DFT results

Si(100)-(2×1), with one NH2 and one H on each dimer, and every NH2 on the same side of the row, recoil ejection of Si(NH2) from the surface, 1.18 nm² cell, 0 K, initial velocity along the outward normal given to the whole Si(NH₂) unit, which is anchored by 3 Si-Si bonds and whose Si sits 2.25 Å below the top atom
functional: r2SCAN
remark: this method missed its lab check on differences between elements' cohesive energies
frozen-atom removal energy (to take neutral Si(NH2) far away with every atom frozen): 6.19 eV

Si-site Al at the (113) twin boundary in the C54 phase of TiSi₂, one solute per 0.72 nm² of boundary, lattice parameters ordered a < b < c
functional: RPBE
remark: not checked against measurements; the fracture surfaces are metastable
Rice-Wang change in the work of separation per solute atom (negative if embrittling) (solute at its most stable site on either fracture surface): 0.12 eV

amorphous In-Ga-Zn oxide (In:Ga:Zn = 5:1:6), Zn atom (bonded to 4 O; 3.55 Å from the defect) at an O vacancy (charge 0; the missing O was bonded to 2 In and 2 Zn; nearest metals In at 1.4 Å, Zn at 2.2 Å, Zn at 2.6 Å, Zn at 2.6 Å and In at 2.7 Å)
functional: r2SCAN
remark: such values missed their lab check; a learned potential made the glass
quadrupole coupling C_Q of ⁶⁷Zn: 11.1 MHz
field-gradient asymmetry η: 0.84

1st intermediate of In-O cleavage by aq. HF₂⁻ (In(OH)₂(H₂O)-OIn(OH)₂(H₂O), cluster model for In₂O₃), 3 further explicit waters, etchant at 1 mol/L, a path on which the metal first binds the new group; at this point: with the bond whole and a new group other than water on the metal
functional: ωB97M-V/SMD//B3LYP-D4
In-O Wiberg bond order (bond to the leaving group): 0.37
intrinsic atomic orbital charge on the central In: 1.60 e
intrinsic atomic orbital charge on the leaving O: -0.91 e
In-F Wiberg bond order (new bond): 0.37

the gas-phase dissociative electron attachment e⁻ + AlH(NiPr2) → AlH + NiPr2⁻
functional: B2GP-PLYP-D3(BJ)//ωB97X-D3(BJ)
remark: not checked against measurements
thermochemical threshold energy at 0 K: 1.75 eV

4-layer WS₂ nanosheet with mixed stacking (AbA BcB CbC BaB), stacking written from the bottom layer up, anion sites capitalized
functional: rev-vdW-DF2
remark: not checked against measurements
lattice constant (fixed at the lone layer's): 3.170 Å
interlayer binding energy (per interface): 22.61 meV/Å²
electrostatic potential step (vacuum above minus below): -122.2 mV
out-of-plane 2D polarization (positive upward): -1.082 pC/m

perovskite-phase SrTiO₃ with Ba occupying 4 of the Sr sites in 8 formula units, one quasi-random cell, (001) film clamped to the lattice of SrMoO3, space group Cc, pseudocubic axes a ≤ b, single domain at 0 K and fixed strain
functional: PBEsol
remark: the same calculation in r2SCAN+rVV10 missed its lab check; functionals disagree over twofold along one direction; for one orientation of the dopants; the cell is polar, so this may be a frozen ferroelectric's response; omits the quantum motion that keeps real SrTiO3 non-polar
lowest principal static permittivity: 58.3
middle principal static permittivity: 110
highest principal static permittivity: 235

SiH3F adsorbed on Co/Si-terminated CoSi(100)
functional: RPBE//rev-vdW-DF2
remark: the same calculation in rev-vdW-DF2 missed its lab check; some starts fell apart, so it may be short-lived
adsorption energy (negative if bound): -0.62 eV
formation energy (against HF(g), SiH4(g) and H2(g)): -1.60 eV

product-complex minimum on the gas-phase potential energy surface for the protolysis IrF₆ + HI → IrF₅I + HF, quartet electronic state
functional: ωB97X-D3(BJ)
net spin population on the first reactant's atoms: 2.13

the reaction SiI2* → SiI* + I* on Si-terminated CoSi2(111)
functional: r²SCAN+rVV10//rev-vdW-DF2
remark: not checked against measurements
reaction energy (each species adsorbed separately): -0.65 eV

gaseous SiH2I⁺, singlet, cation of: iodosilyl radical
functional: ωB97X-D3(BJ)
Si-H distance (center to ligand): 1.468 Å
Si-I distance: 2.289 Å
H-Si-H angle: 120 degrees
H-Si-I angle: 120 degrees

a-In₂O₃, O atom (bonded to 3 In at 2.03 to 2.11 Å), undefected host, quenched structure no. 2
functional: r²SCAN with semicore states
remark: such values missed their lab check; a learned potential made the glass
quadrupole coupling C_Q of ¹⁷O: 3.61 MHz